{"formula": "α-cristobalite SiO2(101) with 4.9 NH2 per 100 Å²", "case": "etch step (*O)3SiF + HF(g) + H2O(g) → (*O)2SiF2 + *OH + H2O(g) (HF breaking the Si-O back bond, with H2O as the proton's relay), simulation box with 1.63 nm² in-plane area", "xc": "HSE06-D3(BJ)//r2SCAN+rVV10 with a CCSD(T) cluster correction", "remark": "not checked against measurements; the surface is metastable, as it has a lower form", "overall reaction energy (isolated reactants to isolated products) [eV]": 0.18, "energy change on forming the adsorbed products from the separated reactants [eV]": -0.27}
{"formula": "hydroxylated bixbyite In2O3(111), OH_br density = 3.4 nm⁻² (br = bridging)", "case": "reaction O-H* + O-InMe(dmp)* → (O)2In(dmp)* + CH4 (later ligand exchange; following O-H* + InMe2(dmp) → O-InMe(dmp)* + CH4; the grafted In is bonded to one O and one OH of the surface; dmp = 3-dimethylaminopropyl), slab model with a 1.78 nm² lateral cell", "xc": "rev-vdW-DF2//r2SCAN+rVV10", "remark": "not checked against measurements; may be largely strain", "reaction energy to the separated products [eV]": 1.39, "ΔE_r to the adsorbed product state, prior to desorption [eV]": 1.19, "desorption energy of the gas-phase product [eV]": 0.19}
{"formula": "elementary step SiHCl3(ads) → SiHCl2(ads) + Cl(ads) on PF3-precovered (2.9 nm⁻²) δ-Ni2Si(100) with Ni termination, indexed in the b < a < c setting", "case": "slab area 1.05 × 10⁻¹⁴ cm² per cell", "xc": "r2SCAN+rVV10//rev-vdW-DF2", "remark": "not checked against measurements; the layer rearranges into a higher form than its reference, and a lower one may exist; an adsorbed state may be short-lived; it may split as it lands", "ΔE of reaction with adsorbates at infinite separation [eV]": -0.79}
{"formula": "the reaction NH* → H* + N* on Al/Cu-terminated θ-CuAl2(101)", "xc": "rev-vdW-DF2", "remark": "not checked against measurements; the surface itself rearranges", "ΔE of reaction with adsorbates at infinite separation [eV]": -0.01}
{"formula": "hydroxylated (110) face of rutile SnO2 with 4.7 terminal OH and 4.7 bridging OH per nm²", "case": "reaction O-Sn(iPr)(NMe2)2* + H2O → O-Sn(iPr)(NMe2)(OH)* + HNMe2 (co-reactant's ligand exchange; following O-H* + Sn(iPr)(NMe2)3 → O-Sn(iPr)(NMe2)2* + HNMe2; the grafted Sn is bonded to one O of the surface), slab model with a 1.29 nm² lateral cell", "xc": "HSE06-D3(BJ)//r2SCAN+rVV10", "remark": "not checked against measurements; other bonds change too; sensitive to the slab's thickness", "reaction energy ΔE, separated reactants → separated products [eV]": -0.20, "pre-desorption reaction energy, from separated reactants to adsorbed products [eV]": -0.84, "desorption energy of the gas-phase product [eV]": 0.63}
{"formula": "reaction C2H5* → C2H4* + H* on Al-terminated Al3Ta(110) precovered with 4.3 C2H5 per nm²", "case": "slab area 1.4 × 10⁻¹⁴ cm² per cell", "xc": "optB88-vdW//rev-vdW-DF2", "remark": "not checked against measurements", "ΔE of reaction with adsorbates at infinite separation [eV]": 0.37}
{"formula": "reaction Si(CH3)(OC(CH3)(CHC(CH3)(O)))* → acac* + SiCH3* on Pt(111)", "case": "acac: acetylacetonate", "xc": "r2SCAN+rVV10//rev-vdW-DF2", "remark": "not checked against measurements", "ΔE of reaction with adsorbates at infinite separation [eV]": 0.60}
{"formula": "CF3C(O)2CC(CF3)O* → CC(CF3)O* + CF3C(O)O* on Ir(100)", "xc": "RPBE//rev-vdW-DF2", "remark": "not checked against measurements", "ΔE of reaction with adsorbates at infinite separation [eV]": -1.30}
{"formula": "CH3CCH* dissociating to CH2CCH* + H* on Al/Cu-terminated η2-CuAl(001) (b < c < a)", "xc": "optB88-vdW//rev-vdW-DF2", "remark": "not checked against measurements", "ΔE of reaction with adsorbates at infinite separation [eV]": 0.25}
{"formula": "conversion of surface-bound cyclo[C(CHCH2)CH(O)CHCHCH] to cyclo[C(CHCH)CH(O)CHCHCH] by O adatoms, with OH* as co-product, on Rh(100)", "xc": "RPBE//rev-vdW-DF2", "remark": "not checked against measurements", "ΔE of reaction with adsorbates at infinite separation [eV]": 0.05}
{"formula": "the reaction HCHO* → CH2* + O* on Hf/N-terminated HfN(100)", "xc": "r2SCAN+rVV10//rev-vdW-DF2", "remark": "not checked against measurements", "ΔE of reaction with adsorbates at infinite separation [eV]": -0.31}
{"formula": "reaction AlCl* → Al* + Cl* on Al/Rh-terminated RhAl(110) precovered with 4.9 AlCl per nm²", "case": "slab area 1.01 × 10⁻¹⁴ cm² per cell", "xc": "optB88-vdW//rev-vdW-DF2", "remark": "this method puts whole depositions too far uphill; an adsorbed state may be short-lived", "ΔE of reaction with adsorbates at infinite separation [eV]": 1.38}
{"formula": "AlH(N(CH3)2)* → AlH* + N(CH3)2* on the Al-terminated Ni2Al3(10-11) surface", "xc": "optB88-vdW//rev-vdW-DF2", "remark": "this method puts whole depositions too far uphill", "ΔE of reaction with adsorbates at infinite separation [eV]": -0.21}
{"formula": "scission of surface-bound CH2NC into surface-bound CH2 and CN on the Ni/Si termination of NiSi(111)", "xc": "RPBE//rev-vdW-DF2", "remark": "not checked against measurements", "ΔE of reaction with adsorbates at infinite separation [eV]": -0.21}
{"formula": "the reaction AlI* + H* → Al* + HI* on Al-terminated NiAl(100)", "xc": "optB88-vdW//rev-vdW-DF2", "remark": "this method puts whole depositions too far uphill", "ΔE of reaction with adsorbates at infinite separation [eV]": 2.04}
{"formula": "β-Si3N4(0001) at surface densities of 6.0 Cl nm⁻² and 6.0 NH nm⁻²", "case": "etch step (*N)2(*NH)SiCl + HCl(g) + H2O(g) → (*N)2SiCl2···*NH2 + H2O(g) (HCl adding across the Si-N back bond (to *NH), with H2O as the proton's relay), simulation box with 1.50 nm² in-plane area", "xc": "RPBE//r2SCAN+rVV10", "remark": "not checked against measurements; the by-product is still bonded", "energy change on forming the adsorbed products from the separated reactants [eV]": 2.95, "desorption energy E_des of the volatile product [eV]": -0.50}